Calculated properties

zinc-blende GaP (F-43m), Ti migration by the interstitial mechanism, path: the lowest for long-range travel, charge +1 / hybrid DFT (HSE06) (remark: a doubtful electronic state; not checked against measurements) / minimum eigenvalue of ΔPij = Pij(saddle) − ⟨Pij(ground state)⟩, averaged over orientations, P being the elastic dipole tensor (positive for expansion) 1.1 eV / middle eigenvalue of ΔP = P_saddle − ⟨P_ground state⟩, with ⟨ ⟩ the average over orientations (positive for lattice expansion) 6.1 eV / ΔP_max, largest principal elastic dipole of the transition state after subtracting the orientation-averaged ground-state dipole (positive for dilatation of the crystal) 9.2 eV
hydroxylated (101) face of α-cristobalite SiO2 with 4.9 OH nm⁻² present as single silanols, band of the umbrella of CH3 bonded to Si (3 modes per cell) at the reacting site after the step O-H* + SiMe3(NMe2) → O-SiMe3* + HNMe2, 1.6 nm² cell / r2SCAN+rVV10 (remark: such values missed their lab check in r2SCAN+rVV10; the product may have lower forms) / ν̃_harm of the band's lowest-wavenumber component 1258 cm^-1 / upper end of the band's harmonic frequency range 1279 cm^-1 / harmonic frequency (E ⊥ surface) 1277 cm^-1 / harmonic IR band position for light polarized parallel to the surface 1266 cm^-1
uncovered GaN(10-10) surface, reaction H2 → H* + H* (dissociative adsorption), 0.99 nm² cell / rev-vdW-DF2//r2SCAN+rVV10 (remark: not checked against measurements) / E_ads of the unreacted molecule (negative = bound) -0.12 eV / energy of the product relative to the separated reactants -1.30 eV / reaction energy relative to the separated reactants, product at the best site found -1.75 eV
O vacancy near the Al2O3/4H-SiC(0001) interface, 5.4 Å into the amorphous Al2O3 from interface 1, the Si face, (0001), of 4H-SiC against Al2O3, total charge +1, reaction: H in the O vacancy → the vacancy + H on a nearby anion / DFT (r2SCAN) (remark: one path at one site in one model; the products have a lower arrangement; only H's modes are counted; not checked against measurements) / ZPE(TS) − ZPE(initial state), H isotope -0.054 eV / ΔZPE of the forward barrier for D -0.038 eV / change in reverse barrier height due to zero-point energy, H case -0.167 eV / zero-point vibrational energy correction to the reverse activation barrier, deuterium isotope -0.118 eV / zero-point energy of the products minus that of the reactants, with hydrogen 0.113 eV / zero-point vibrational energy (ZPVE) correction to the energy of reaction, deuterium case 0.080 eV
AlN (aluminium nitride), vacancy–hafnium complex (Vac_Al–Hf_Al), charge -1, spin 1/2, about C1 symmetry, nucleus: Al with 4 N at 1.87 to 1.89 Å, 1.87 Å from the atom with the most spin / hybrid DFT (HSE06) (remark: the isotropic part lacks core polarization) / smallest-magnitude principal value of the ²⁷Al hyperfine tensor -27.0 MHz / principal ²⁷Al hyperfine coupling of second-largest magnitude -30.6 MHz / largest-magnitude principal value of the ²⁷Al hyperfine tensor -31.3 MHz
reaction of WBr5 with CH3SH to form W(CH3S)Br4 and HBr in the gas phase / r2SCAN-D4//ωB97X-D3(BJ) (remark: the same calculation in ωB97M-V missed its lab check on transition metals' reaction enthalpies; strong spin-orbit coupling is left out) / enthalpy of reaction at 298 K -29.4 kJ mol⁻¹
bare Mo(110), band of the bend of CH bonded to two C and two Mo (mixed with the bend of CH bonded to two C and Mo; the 2nd highest in wavenumber of 5 such; 2 modes per cell) at the reacting site after the step C5H5* → C5H4* + H* (earlier: Cp is adsorbed alone), 1.1 nm² cell / rev-vdW-DF2 (remark: such values missed their lab check in r2SCAN+rVV10; the product may have lower forms) / intensity-weighted mean harmonic frequency 1023 cm^-1
hydrogen interstitial (H_i) in a-In-Ga-Zn-O with In:Ga:Zn = 3:1:2, 168-atom sample no. 3 / DD-PBE0 + transition-state theory with r2SCAN prefactors (remark: a learned potential made the glass; the activation energy is too high, to judge by measurements; corrected for the glass's own relaxation) / effective activation energy of defect diffusion, charge state +1, 100 to 400 °C 1.29 eV / log10 of the Arrhenius prefactor of the diffusivity in cm²/s for charge +1 between 100 and 400 °C -1.0